DFT results

[the study of doping limits (r2SCAN+rVV10, against HSE06's band edges)] CsCdZn3Ga3Al2Te3Se9 (space group P1): n-type doping limit below the conduction-band bottom = 0.96 eV, p-type doping limit above the valence-band top = 0.97 eV, lower doping limit = 0.96 eV
[hybrid DFT (HSE06)] Al2SnS4 (space group P43212): calculated band gap = 2.74 eV
[hybrid DFT (HSE06)] Ba2CdHfO5 (space group Ima2): calculated band gap = 3.32 eV
[DFT (r2SCAN)] Li-Hf-Cu compound LiHfCu4 (space group F-43m), (110) surface: work function = 4.26 eV
[G0W0 with spin-orbit coupling] CdAl2SiSb4 (space group I-42m): calculated band gap = 1.42 eV
[DFT (r2SCAN)] Cd15ZnSe16S16 (space group R3): volume = 22.8 Å³ per atom
[HSE06 (on a learned potential's structures, which DFT didn't relax again where its forces were small, with any size correction from that potential's own relaxations, and in HSE06's lattice)] BaFe2(P2O7)2 (space group P-1): migration barrier for interstitial H along the easiest path, by HSE06 = 0.51 eV
[DFT (r2SCAN)] Fe-Co-Al compound Fe6CoAl (space group P4/mmm): net moment = 2.18 μB per atom
[DFT (r2SCAN)] NaBeAs (sodium beryllium arsenide) (space group P4/nmm): density = 3.44 g/cm³, energy above competing phases = 25 meV/atom, cohesive energy = 3.09 eV/atom [observed: NaBeAs (Ni2In type, P63/mmc): density 3.16 g/cm³ (directly measured density)]
[r2SCAN+rVV10] CsNd12Te14 (space group Pmm2): volume = 35.5 Å³ per atom
[DD-r2SCANH with spin-orbit coupling] IrSiTe (space group P21/c): calculated band gap = 1.40 eV
[r2SCAN+rVV10] Fr2O (space group Fd-3m): density = 7.44 g/cm³, energy above competing phases = -178 meV/atom